Calculated properties

Calculations on a W(Hf) center in orthorhombic HfCoSi in Pnma, orthorhombic (substitution level 1/8) with hybrid DFT (HSE06) yield an electronic density of states near the Fermi level (within about 0.4 eV) of 0.394 states/eV per atom. Calculations on tetragonal Zr₄ZnSb in P4/mcc, tetragonal with PET-MAD-S 1.6 (machine-learned potential) yield a V/N of 21.6 Å3/atom. With hybrid DFT (HSE06), we obtain for Ba5Bi2O2 in C2/m a cell parameter a of 14.29 Å, a b of 5.628 Å, a unit cell dimension c of 8.133 Å, a mass per unit volume of 5.982 g cm⁻³, an average nearest-neighbor distance ⟨d_NN⟩ of 2.752 Å and an angle β between the conventional lattice vectors a and c of 105.3 degrees. Calculations on Hf2Cu2SnSiP2 in P-4m2 with DFT (r2SCAN) yield a V/N of 16.0 Å3/atom. With r²SCAN+rVV10, we obtain for orthorhombic LuMn₂C₂ in Fddd, orthorhombic a V/N of 10.9 Å3/atom. Calculations on a W(Co) center in L21 Co₂FeAl (substitution level 1/16) with hybrid DFT (HSE06) yield an electronic density of states near the Fermi level (within about 0.4 eV) of 0.249 states/eV per atom, a spin polarisation of the electronic states near the Fermi level of 3.05 %, a cell spin magnetic moment of 42.96 Bohr magnetons and a maximum local spin moment of 3.243 Bohr magnetons. Calculations on the hexagonal Cr₄AlGeC₂(11-20) surface in P-6m2, hexagonal (film 5.7 angstroms in thickness) with DFT-PBEsol yield a net spin moment of 0.51 μB per atom. With r²SCAN+D3(BJ)-ATM, we obtain for a V(Nb)⁰ center in rhombohedral ZrTi₃NbN₅ in R3m, rhombohedral (40 atoms per supercell) an electronic density of states near the Fermi level (within about 0.4 eV) of 0.377 states/eV per atom.